Relaxed structures from a DFT study of a vacancy of Te next to a vacancy of Te in CdTe (F-43m)

They can include metastable forms and reference structures, such as a clean host or a free molecule. Learned potentials proposed many of the starting structures, and made any amorphous part.

A periodic cell (Cd128Te126, charge +2), relaxed in r2SCAN:
254
Lattice="-13.1149 13.1149 13.1149 13.1149 -13.1149 13.1149 13.1149 13.1149 -13.1149" pbc="T T T"
Cd 13.113 13.113 -13.087
Te 11.464 14.755 -11.46
Cd 13.13 9.833 -9.831
Cd 9.853 13.156 -9.767
Te 14.759 8.192 -8.194
Te 11.497 11.481 -8.192
Te 8.292 8.161 -8.104
Cd 9.755 16.313 -6.553
Cd 19.639 6.536 -6.535
Cd 13.128 6.56 -6.547
Cd 9.89 9.918 -6.469
Cd 6.558 6.624 -6.444
Te 8.206 4.921 -4.905
Te 14.763 4.915 -4.911
Te 11.49 8.187 -4.9
Te 8.183 11.511 -4.912
Te 14.754 11.471 -4.916
Te 4.954 14.74 -4.912
Te 11.465 14.746 -4.919
Te 8.189 18.023 -4.919
Te 4.913 21.312 -4.916
Cd 6.563 3.29 -3.261
Cd 13.113 3.288 -3.279
Cd 19.681 3.283 -3.284
Cd 9.843 6.561 -3.255
Cd 16.389 6.567 -3.278
Cd 3.34 6.693 -3.3
Cd 6.559 9.798 -3.328
Cd 13.122 9.835 -3.265
Cd 9.834 13.113 -3.267
Cd 6.555 16.392 -3.267
Cd 3.278 19.68 -3.265
Te 4.908 4.959 -1.676
Te 4.917 11.475 -1.691
Te 1.651 1.626 -1.615
Te 8.201 1.643 -1.63
Te 14.771 1.649 -1.636
Te 21.317 1.645 -1.636
Te 11.483 4.914 -1.626
Te 18.052 4.934 -1.649
Te 1.654 8.211 -1.624
Te 8.183 8.194 -1.647
Te 14.76 8.195 -1.629
Te 11.473 11.468 -1.635
Te 8.199 14.757 -1.63
Te 4.911 18.031 -1.635
Te 1.637 21.317 -1.629
Cd 6.555 0.009 0.004
Cd 3.286 3.313 -0.015
Cd 9.841 3.28 0.008
Cd 16.404 3.323 -0.021
Cd 0.001 6.559 0.003
Cd 6.556 6.558 -0.001
Cd 13.115 6.563 0.007
Cd 19.671 6.556 0.028
Cd 9.823 9.833 -0.007
Cd 3.312 9.869 -0.004
Cd 0.001 13.113 -0.001
Cd 6.541 13.098 -0.028
Cd 13.111 13.094 0.004
Cd 3.275 16.38 -0.007
Cd 9.828 16.386 0.007
Cd 0.006 19.673 0.007
Cd 6.537 19.669 0.004
Te 1.645 -1.637 1.649
Te 8.205 -1.633 1.649
Te 21.345 -1.588 1.62
Te 4.915 1.658 1.626
Te 18.084 1.673 1.62
Te 1.634 4.92 1.64
Te 8.197 4.918 1.637
Te 14.759 4.918 1.647
Te -1.638 8.192 1.639
Te 4.915 8.197 1.636
Te 11.47 8.2 1.635
Te 1.639 11.473 1.636
Te 8.183 11.472 1.627
Te 14.757 11.469 1.642
Te 4.914 14.74 1.627
Te 11.471 14.744 1.64
Te -1.639 14.754 1.637
Te 1.643 18.028 1.635
Te 8.186 18.028 1.64
Te -1.639 21.317 1.647
Te 4.912 21.314 1.642
Te 11.489 1.634 1.659
Te 21.313 4.907 1.655
Cd 12.636 -2.853 2.922
Cd 16.064 0.419 3.017
Cd 6.523 -3.25 3.266
Cd 3.278 0.024 3.273
Cd 9.78 0.061 3.296
Cd -0.005 3.289 3.287
Cd 6.538 3.301 3.271
Cd 13.076 3.337 3.291
Cd 19.713 3.295 3.348
Cd -3.268 6.552 3.287
Cd 3.272 6.567 3.274
Cd 9.82 6.576 3.27
Cd 16.391 6.572 3.284
Cd 0.01 9.829 3.274
Cd 6.552 9.835 3.273
Cd 13.11 9.832 3.277
Cd -3.257 13.095 3.271
Cd 3.277 13.109 3.273
Cd 9.823 13.094 3.27
Cd 0.018 16.378 3.27
Cd 6.537 16.38 3.27
Cd -3.221 19.633 3.291
Cd 3.274 19.667 3.277
Te 8.143 -4.911 4.926
Te 4.909 -1.619 4.922
Te 1.64 1.649 4.918
Te 8.164 1.673 4.94
Te -1.695 4.863 4.936
Te 4.907 4.929 4.918
Te 11.452 4.949 4.934
Te 18.038 4.94 4.923
Te -4.908 8.197 4.918
Te 1.615 8.173 4.924
Te 8.19 8.203 4.919
Te 14.75 8.202 4.921
Te -1.629 11.465 4.918
Te 4.904 11.461 4.916
Te 11.469 11.471 4.914
Te -4.885 14.722 4.94
Te 1.646 14.747 4.919
Te 8.174 14.731 4.904
Te -1.609 18.009 4.934
Te 4.914 18.026 4.914
Te 11.419 -1.56 5.011
Te 21.18 1.508 4.976
Te 14.719 1.735 5.01
Cd 19.418 -0.254 6.419
Cd -0.037 6.521 6.542
Cd 6.563 6.551 6.548
Cd 3.261 9.819 6.542
Cd -0.007 13.12 6.548
Cd 3.276 -3.274 6.553
Cd 9.758 -3.299 6.563
Cd 17.48 -2.192 6.569
Cd 0.015 0.012 6.566
Cd 6.544 0.006 6.572
Cd 3.281 3.28 6.554
Cd 9.836 3.287 6.569
Cd 16.476 3.332 6.646
Cd -6.546 6.573 6.566
Cd 13.118 6.571 6.568
Cd -3.277 9.838 6.554
Cd 9.835 9.831 6.554
Cd -6.552 13.101 6.572
Cd 6.537 13.095 6.553
Cd 13.093 13.082 6.58
Cd 9.79 16.348 6.551
Cd -3.27 16.393 6.57
Cd 3.273 16.393 6.554
Cd 13.181 0.001 6.671
Cd 12.703 -6.969 6.984
Te 17.944 -4.769 8.042
Te 14.903 -1.729 8.042
Te 8.215 -8.188 8.197
Te 14.822 -8.209 8.242
Te 4.914 -4.909 8.202
Te 11.463 -4.85 8.242
Te 8.19 -1.627 8.216
Te 4.912 1.65 8.209
Te 11.478 1.648 8.21
Te 1.629 4.913 8.191
Te 8.194 4.924 8.209
Te 14.745 4.932 8.214
Te -1.645 8.187 8.191
Te 4.919 8.194 8.185
Te 11.473 8.205 8.204
Te -4.908 11.47 8.209
Te 1.637 11.477 8.185
Te 8.205 11.485 8.192
Te -8.184 14.747 8.216
Te -1.633 14.751 8.209
Te 4.927 14.762 8.192
Cd 6.546 -3.275 9.848
Cd 13.251 -3.218 9.815
Cd 3.281 -0.01 9.83
Cd 16.355 0.002 9.787
Cd -0.012 3.276 9.822
Cd 6.565 3.276 9.841
Cd -3.282 6.546 9.822
Cd 3.296 6.534 9.799
Cd 9.846 6.555 9.836
Cd -6.568 9.838 9.831
Cd 6.578 9.82 9.8
Cd 13.125 9.832 9.837
Cd -0.023 9.854 9.799
Cd -9.832 13.104 9.849
Cd -3.282 13.122 9.841
Cd 3.263 13.136 9.8
Cd 9.84 13.124 9.831
Cd 13.135 -9.862 9.877
Cd 9.81 -6.537 9.877
Cd 9.847 0.006 9.854
Cd 13.119 3.286 9.86
Te 11.516 -1.65 11.439
Te 1.639 8.196 11.432
Te 4.921 11.479 11.431
Te 11.479 -8.194 11.47
Te 8.183 -4.906 11.5
Te 4.917 -1.631 11.486
Te 1.618 1.621 11.46
Te 8.201 1.644 11.485
Te 14.752 1.626 11.468
Te -1.644 4.913 11.48
Te 4.908 4.917 11.488
Te 11.471 4.926 11.489
Te -4.937 8.175 11.46
Te 8.207 8.213 11.479
Te -8.189 11.474 11.486
Te -1.641 11.466 11.488
Te 11.491 11.494 11.466
Cd 0.013 6.57 13.049
Cd 3.28 9.837 12.999
Cd 9.843 -9.829 13.124
Cd 3.284 -3.281 13.117
Cd 9.87 -3.272 13.1
Cd 6.566 -0.002 13.119
Cd 3.272 3.223 13.078
Cd 9.838 3.284 13.123
Cd 6.587 6.546 13.078
Cd -9.839 9.841 13.117
Cd -3.335 9.83 13.078
Cd 9.88 9.846 13.094
Cd -0.011 13.145 13.078
Cd 6.545 13.102 13.061
Te 8.215 -1.642 14.741
Te 1.594 4.88 14.73
Te -1.677 8.152 14.73
Te 4.92 -4.912 14.764
Te 4.925 1.648 14.763
Te 8.191 4.932 14.774
Te 4.904 8.235 14.751
Te 1.678 11.461 14.751
Cd 3.705 6.078 16.037
Cd 6.976 9.506 16.132
Cd 6.581 -3.279 16.387
Cd 3.307 -0.035 16.381
Cd 0.012 3.191 16.419
Cd 6.618 3.223 16.41
Cd -3.366 6.569 16.419
Te 4.938 -1.648 18.036
Te 1.646 1.585 18.041
Te -1.673 4.885 17.988
Te 4.997 4.862 18.126
Cd 3.284 -3.281 19.668
Cd 3.258 3.201 19.678
Te 1.649 -1.643 21.317
Te -1.63 1.657 21.311

A periodic cell (Cd128Te126, charge +2), relaxed in HSE06:
254
Lattice="-13.1276 13.1276 13.1276 13.1276 -13.1276 13.1276 13.1276 13.1276 -13.1276" pbc="T T T"
Cd 9.911 13.232 -9.847
Cd 12.786 9.562 -9.422
Te 8.213 8.217 -8.207
Te 14.813 8.175 -8.168
Te 8.209 14.776 -8.198
Te 11.447 11.565 -8.112
Cd 6.562 6.565 -6.558
Cd 6.564 13.136 -6.557
Cd 13.133 6.532 -6.514
Cd 9.801 9.851 -6.502
Te 8.211 4.931 -4.926
Te 14.787 4.908 -4.905
Te 4.921 8.202 -4.923
Te 11.49 8.208 -4.921
Te 8.18 11.501 -4.893
Te 4.92 14.775 -4.918
Cd 6.569 3.3 -3.278
Cd 13.122 3.278 -3.27
Cd 19.661 3.325 -3.267
Cd 9.844 6.566 -3.274
Cd 16.408 6.589 -3.284
Cd 6.547 9.836 -3.264
Cd 13.125 9.848 -3.268
Cd 3.286 13.115 -3.289
Cd 9.85 13.135 -3.269
Cd 6.576 16.402 -3.287
Cd 3.322 19.635 -3.307
Te 8.218 1.655 -1.65
Te 14.765 1.642 -1.631
Te 21.317 1.686 -1.579
Te 4.917 4.923 -1.647
Te 11.491 4.93 -1.642
Te 18.037 4.945 -1.629
Te 8.202 8.202 -1.638
Te 14.77 8.211 -1.636
Te 4.915 11.485 -1.634
Te 11.484 11.487 -1.637
Te 8.203 14.771 -1.632
Te 4.935 18.044 -1.626
Te 1.635 21.31 -1.615
Te 1.567 1.505 -1.501
Cd 13.124 -0.006 0.005
Cd 3.289 3.249 -0.041
Cd 9.851 3.293 0
Cd 16.4 3.29 0.003
Cd 0.03 6.558 0.031
Cd 6.556 6.56 -0.002
Cd 13.132 6.563 -0.003
Cd 3.276 9.838 -0.001
Cd 9.843 9.843 -0.004
Cd 6.563 13.121 -0.005
Cd 3.3 16.37 -0.016
Cd 0 19.576 0
Cd 6.616 0.077 0.073
Cd 1.095 0.039 1.095
Te 8.225 -1.638 1.646
Te -1.501 1.505 1.567
Te 11.485 1.641 1.636
Te 1.642 4.878 1.642
Te 8.207 4.93 1.634
Te 14.767 4.929 1.647
Te 4.911 8.193 1.638
Te 11.491 8.206 1.634
Te 1.628 11.482 1.628
Te 8.199 11.481 1.637
Te 4.929 14.761 1.649
Te 1.642 18.005 1.642
Te -1.615 21.31 1.635
Te 14.76 -1.641 1.658
Te 21.279 -1.56 1.716
Te 4.923 1.659 1.663
Te 18.046 1.654 1.65
Cd 3.054 -0.088 3.054
Cd 13.154 9.832 3.25
Cd 13.126 -3.289 3.302
Cd 19.634 -3.272 3.343
Cd 6.576 -3.217 3.316
Cd 9.859 0.007 3.293
Cd 16.397 0.01 3.284
Cd -0.041 3.249 3.289
Cd 6.567 3.297 3.28
Cd 13.13 3.273 3.27
Cd 19.705 3.294 3.284
Cd 3.268 6.538 3.269
Cd 9.845 6.568 3.263
Cd 16.42 6.563 3.277
Cd -0.002 9.838 3.277
Cd 6.553 9.836 3.263
Cd -3.289 13.115 3.287
Cd 3.263 13.12 3.263
Cd 9.826 13.146 3.251
Cd -0.016 16.37 3.3
Cd 6.565 16.402 3.288
Cd -3.308 19.635 3.322
Cd 3.267 19.635 3.268
Te 4.795 -1.587 4.795
Te 8.19 -4.908 4.921
Te 14.765 -4.936 4.939
Te 11.485 -1.644 4.931
Te 8.194 1.638 4.915
Te 14.762 1.647 4.929
Te 1.663 1.659 4.923
Te -1.647 4.923 4.918
Te 4.927 4.932 4.927
Te 11.466 4.904 4.904
Te 18.055 4.926 4.924
Te -4.923 8.202 4.921
Te 1.638 8.193 4.912
Te 8.202 8.205 4.915
Te 14.776 8.209 4.928
Te -1.635 11.485 4.915
Te 4.901 11.471 4.902
Te 11.493 11.491 4.874
Te -4.918 14.775 4.92
Te 1.648 14.761 4.929
Te 8.212 14.768 4.938
Te -1.627 18.044 4.936
Te 4.926 18.051 4.926
Te 18.02 -1.623 4.953
Cd 6.487 0.001 6.488
Cd 13.125 6.521 6.505
Cd -3.264 9.835 6.548
Cd 9.857 9.869 6.483
Cd 6.516 13.123 6.517
Cd 13.106 13.128 6.492
Cd 6.567 -6.554 6.568
Cd 13.133 -6.577 6.595
Cd 9.839 -3.276 6.572
Cd 16.39 -3.29 6.584
Cd 3.316 -3.216 6.576
Cd 13.128 -0.007 6.564
Cd 0.074 0.077 6.616
Cd -3.279 3.3 6.569
Cd 3.28 3.297 6.568
Cd 9.834 3.265 6.561
Cd 16.418 3.278 6.555
Cd -6.558 6.565 6.563
Cd -0.002 6.56 6.556
Cd 6.558 6.569 6.558
Cd 3.263 9.836 6.553
Cd -6.557 13.136 6.564
Cd -0.005 13.121 6.563
Cd -3.287 16.402 6.577
Cd 3.287 16.402 6.566
Te 14.757 -8.239 8.242
Te 4.92 -4.908 8.191
Te 11.48 -4.924 8.205
Te 1.645 -1.638 8.225
Te 8.153 -1.627 8.153
Te 14.758 -1.643 8.214
Te 4.915 1.638 8.194
Te 11.476 1.632 8.199
Te -1.651 1.655 8.218
Te -4.927 4.931 8.211
Te 1.634 4.93 8.207
Te 8.202 4.925 8.202
Te 14.759 4.924 8.198
Te -8.207 8.217 8.213
Te -1.639 8.202 8.202
Te 4.915 8.205 8.202
Te 11.447 8.175 8.166
Te 8.171 11.445 8.172
Te -4.893 11.501 8.181
Te 1.637 11.481 8.2
Te -8.198 14.776 8.209
Te -1.633 14.771 8.203
Te 4.937 14.767 8.212
Te 8.206 18.046 8.206
Cd 13.545 9.489 9.379
Cd 9.443 13.545 9.444
Cd 9.847 -6.562 9.848
Cd 16.406 -6.565 9.845
Cd 6.572 -3.276 9.839
Cd 9.813 -0.018 9.813
Cd 13.142 3.242 9.823
Cd 6.561 3.265 9.834
Cd -3.275 6.566 9.844
Cd 3.263 6.568 9.845
Cd -0.004 9.843 9.843
Cd -6.502 9.851 9.802
Cd 3.251 13.146 9.826
Cd 13.12 -3.289 9.854
Cd 3.293 0.007 9.86
Cd -0.001 3.293 9.852
Cd 9.859 6.499 9.859
Cd 6.482 9.869 9.858
Cd -3.269 13.135 9.85
Cd -9.847 13.232 9.911
Cd 13.186 -9.866 9.975
Te 8.166 8.175 11.447
Te -8.113 11.565 11.447
Te 11.5 -8.193 11.5
Te 8.205 -4.924 11.48
Te 14.765 -4.928 11.487
Te 4.931 -1.644 11.486
Te 11.465 -1.639 11.465
Te 1.636 1.641 11.486
Te 8.198 1.632 11.476
Te 14.768 1.627 11.484
Te -1.643 4.93 11.492
Te 4.904 4.904 11.466
Te 11.486 4.879 11.486
Te -4.921 8.208 11.49
Te 1.634 8.206 11.491
Te -1.637 11.487 11.485
Te 4.874 11.491 11.493
Cd -9.422 9.563 12.786
Cd 6.595 -6.577 13.133
Cd 3.302 -3.289 13.127
Cd 9.854 -3.289 13.121
Cd 0.005 -0.006 13.125
Cd 6.563 -0.007 13.129
Cd 13.112 -0.018 13.112
Cd 9.823 3.242 13.143
Cd -3.27 3.278 13.123
Cd 3.27 3.273 13.13
Cd -6.514 6.532 13.133
Cd 6.504 6.521 13.126
Cd -0.003 6.563 13.133
Cd -3.268 9.847 13.125
Cd 6.492 13.128 13.106
Cd 9.974 -9.866 13.186
Cd 3.249 9.832 13.154
Cd 9.379 9.489 13.545
Te 8.241 -8.239 14.758
Te 4.939 -4.936 14.765
Te 11.486 -4.928 14.765
Te 1.658 -1.641 14.76
Te 8.213 -1.644 14.758
Te -1.632 1.642 14.766
Te 4.929 1.647 14.763
Te 11.483 1.627 14.768
Te -4.905 4.908 14.787
Te 1.647 4.929 14.768
Te 8.198 4.924 14.76
Te -8.169 8.175 14.813
Te -1.636 8.211 14.77
Te 4.928 8.209 14.776
Cd 9.845 -6.565 16.406
Cd 6.583 -3.291 16.391
Cd 3.284 0.01 16.398
Cd 0.003 3.29 16.4
Cd 6.554 3.278 16.419
Cd -3.284 6.589 16.408
Cd 3.277 6.563 16.42
Te 4.953 -1.623 18.02
Te 1.65 1.655 18.047
Te -1.63 4.945 18.037
Te 4.924 4.926 18.056
Cd 3.342 -3.272 19.634
Cd -3.267 3.324 19.662
Cd 3.284 3.294 19.705
Te 1.716 -1.56 21.279
Te -1.58 1.686 21.317

A periodic cell (Cd128Te126), relaxed in r2SCAN:
254
Lattice="-13.1149 13.1149 13.1149 13.1149 -13.1149 13.1149 13.1149 13.1149 -13.1149" pbc="T T T"
Cd 10.043 13.119 -9.769
Te 11.793 11.345 -8.46
Te 8.246 8.213 -8.212
Te 8.26 14.718 -8.221
Cd 10.041 9.888 -6.738
Cd 6.595 6.575 -6.568
Cd 16.372 9.837 -6.64
Cd 6.612 13.105 -6.562
Cd 13.12 13.08 -6.648
Te 11.498 8.206 -4.953
Te 8.309 11.438 -5.02
Te 11.494 14.724 -4.961
Te 4.94 8.208 -4.936
Te 4.945 14.736 -4.932
Te 8.195 18.029 -4.913
Cd 6.56 3.279 -3.271
Cd 19.651 3.314 -3.254
Cd 3.295 6.578 -3.289
Cd 9.852 6.575 -3.308
Cd 16.387 6.577 -3.315
Cd 13.135 9.841 -3.308
Cd 6.631 9.854 -3.349
Cd 3.3 13.102 -3.288
Cd 9.85 13.107 -3.314
Cd 6.565 16.381 -3.275
Cd 3.291 19.65 -3.235
Te 4.915 4.932 -1.652
Te 11.463 4.914 -1.651
Te 8.212 8.206 -1.66
Te 4.958 11.455 -1.678
Te 11.488 11.474 -1.657
Te 8.214 14.734 -1.653
Te 14.746 1.646 -1.631
Te 21.304 1.692 -1.558
Te 18.014 4.945 -1.636
Te 14.753 8.193 -1.648
Te 1.657 14.73 -1.636
Te 4.931 18.007 -1.621
Te 1.685 21.297 -1.551
Te 1.565 1.516 -1.494
Cd 3.287 3.246 -0.039
Cd 9.811 3.265 -0.017
Cd 16.394 3.282 0.004
Cd 13.117 6.542 -0.018
Cd 0.034 6.564 0.034
Cd 6.555 6.573 -0.023
Cd 3.294 9.846 -0.022
Cd 9.851 9.841 -0.018
Cd 16.402 9.821 -0.01
Cd 6.559 13.109 -0.018
Cd 13.115 13.109 -0.011
Cd 3.264 16.396 0.022
Cd 9.826 16.398 -0.006
Cd 6.517 19.701 0.036
Cd 2.637 23.094 0.675
Cd 1.177 0.163 1.175
Te 8.166 -1.641 1.647
Te -1.494 1.516 1.565
Te 11.462 1.638 1.632
Te 5.001 1.742 1.65
Te 18.047 1.651 1.649
Te 1.643 4.888 1.643
Te 14.757 4.921 1.646
Te 8.233 4.971 1.618
Te 4.912 8.197 1.632
Te 11.503 8.211 1.625
Te 18.04 8.186 1.642
Te 1.627 11.463 1.627
Te 8.203 11.472 1.629
Te 4.923 14.738 1.636
Te 8.182 18.028 1.639
Te 1.643 18.054 1.643
Te 4.842 21.342 1.613
Te 14.745 -1.632 1.661
Te 21.333 -1.577 1.697
Te -1.636 14.73 1.658
Te -1.551 21.297 1.686
Cd 0.675 23.094 2.637
Cd 3.098 0.129 3.099
Cd 19.675 -3.263 3.311
Cd 9.814 -0.006 3.265
Cd 16.397 0.01 3.283
Cd -0.039 3.246 3.287
Cd 13.114 3.264 3.264
Cd 19.721 3.269 3.294
Cd 6.617 3.351 3.287
Cd 3.266 6.543 3.266
Cd 16.412 6.544 3.291
Cd -3.289 6.578 3.295
Cd 9.866 6.585 3.266
Cd -0.022 9.845 3.294
Cd 6.557 9.833 3.259
Cd 13.165 9.819 3.259
Cd -3.289 13.102 3.3
Cd 3.261 13.111 3.262
Cd 9.833 13.127 3.253
Cd 0.021 16.396 3.265
Cd 6.565 16.374 3.28
Cd -3.235 19.649 3.292
Cd 3.318 19.689 3.319
Te 4.762 -1.567 4.762
Te 1.613 21.341 4.842
Te 8.154 -4.901 4.904
Te 11.461 -1.646 4.909
Te 18.034 -1.626 4.928
Te 8.188 1.639 4.916
Te 14.754 1.643 4.922
Te -1.653 4.932 4.916
Te 4.93 4.95 4.93
Te 11.462 4.897 4.903
Te 18.061 4.91 4.928
Te -4.936 8.208 4.941
Te 1.631 8.197 4.913
Te 8.205 8.207 4.914
Te 14.771 8.191 4.941
Te 4.902 11.46 4.902
Te 11.503 11.48 4.878
Te -4.932 14.736 4.945
Te 1.636 14.738 4.923
Te 8.216 14.742 4.937
Te -1.621 18.007 4.932
Te 4.929 17.994 4.93
Te 1.649 1.742 5.001
Te -1.678 11.455 4.958
Cd 6.448 -0.015 6.448
Cd 9.806 -3.278 6.544
Cd 13.113 -0.019 6.54
Cd 13.121 6.501 6.525
Cd 9.869 9.857 6.489
Cd 6.523 13.104 6.523
Cd 13.127 13.089 6.527
Cd 0.036 19.7 6.518
Cd 13.119 -6.566 6.58
Cd 16.394 -3.279 6.556
Cd -3.271 3.279 6.56
Cd 9.829 3.254 6.559
Cd 16.412 3.27 6.559
Cd 3.287 3.351 6.617
Cd -6.568 6.575 6.595
Cd -0.023 6.573 6.556
Cd 6.56 6.575 6.56
Cd 3.258 9.833 6.557
Cd -3.349 9.854 6.632
Cd -6.562 13.105 6.612
Cd -0.019 13.109 6.559
Cd -3.275 16.381 6.565
Cd 3.28 16.374 6.565
Cd 6.551 19.664 6.552
Te 8.13 -1.622 8.131
Te 8.202 -8.205 8.202
Te 14.751 -8.211 8.231
Te 4.903 -4.901 8.154
Te 11.462 -4.91 8.186
Te 1.647 -1.641 8.167
Te 14.754 -1.642 8.194
Te 4.915 1.639 8.189
Te 11.471 1.614 8.186
Te 8.19 4.913 8.191
Te 14.765 4.909 8.205
Te 1.618 4.971 8.233
Te -8.212 8.213 8.246
Te -1.66 8.206 8.213
Te 4.913 8.207 8.205
Te 11.433 8.154 8.164
Te 8.18 11.434 8.179
Te 1.629 11.472 8.204
Te -1.654 14.734 8.214
Te 4.937 14.742 8.216
Te -4.913 18.03 8.196
Te 1.639 18.027 8.182
Te -5.021 11.438 8.309
Te -8.221 14.719 8.26
Cd 13.558 9.394 9.439
Cd 9.437 13.555 9.438
Cd 9.837 -6.549 9.837
Cd 6.544 -3.278 9.806
Cd 13.108 -3.28 9.832
Cd 3.265 -0.006 9.814
Cd 9.792 -0.024 9.792
Cd 13.141 3.224 9.813
Cd -0.017 3.265 9.811
Cd 6.559 3.254 9.83
Cd 3.253 13.127 9.834
Cd -0.006 16.398 9.827
Cd 9.858 6.47 9.859
Cd -3.309 6.574 9.853
Cd 3.266 6.585 9.867
Cd -0.019 9.841 9.851
Cd 6.489 9.858 9.868
Cd -3.314 13.107 9.85
Cd 13.198 -9.843 9.978
Cd -6.738 9.888 10.041
Cd -9.768 13.119 10.042
Te 11.45 -1.638 11.45
Te 8.163 8.154 11.433
Te 11.49 -8.169 11.49
Te 8.186 -4.911 11.462
Te 14.756 -4.91 11.469
Te 4.909 -1.646 11.462
Te 1.632 1.638 11.462
Te 8.186 1.614 11.472
Te 11.468 4.827 11.469
Te -1.651 4.914 11.463
Te 4.903 4.897 11.462
Te -4.953 8.206 11.498
Te 1.625 8.211 11.504
Te -1.658 11.474 11.488
Te 4.878 11.481 11.503
Te -4.961 14.724 11.495
Te -8.46 11.345 11.793
Cd 6.58 -6.566 13.119
Cd 9.832 -3.28 13.108
Cd 6.54 -0.019 13.113
Cd 13.098 -0.014 13.099
Cd 9.813 3.224 13.141
Cd 3.264 3.263 13.114
Cd -0.018 6.542 13.117
Cd 6.524 6.501 13.122
Cd 13.065 6.509 13.066
Cd -3.308 9.841 13.135
Cd -6.648 13.08 13.121
Cd -0.012 13.109 13.116
Cd 6.527 13.088 13.127
Cd 9.978 -9.843 13.199
Cd 3.259 9.819 13.165
Cd 9.439 9.393 13.558
Te 1.66 -1.632 14.745
Te -1.631 1.646 14.747
Te 8.23 -8.211 14.751
Te 11.469 -4.911 14.756
Te 8.194 -1.642 14.754
Te 4.921 1.643 14.754
Te 1.646 4.921 14.757
Te 8.205 4.909 14.765
Te -1.649 8.193 14.753
Te 4.941 8.191 14.771
Cd 6.556 -3.279 16.395
Cd 3.283 0.01 16.397
Cd 0.003 3.282 16.395
Cd 6.559 3.27 16.412
Cd 3.291 6.544 16.412
Cd -3.316 6.577 16.387
Cd -6.641 9.837 16.372
Cd -0.01 9.821 16.403
Te 4.928 -1.626 18.034
Te 1.649 1.652 18.047
Te -1.636 4.945 18.015
Te 1.641 8.186 18.041
Te 4.928 4.91 18.061
Cd 3.311 -3.263 19.676
Cd -3.255 3.314 19.651
Cd 3.293 3.269 19.721
Te 1.697 -1.576 21.333
Te -1.559 1.692 21.304
